DFT results

With r²SCAN, we obtain for wurtzite ZnO with Sc on 12.5% of the cation sites and compensating vacancies on 6.25% of the cation sites (stress-free, one quasi-random Zn39Sc6O48 cell) (remark: not checked against measurements) a κ_⊥ (static, perpendicular to c, fixed strain) of 8.70 and an ε_∥(0) for E ∥ c at fixed strain of 11.23.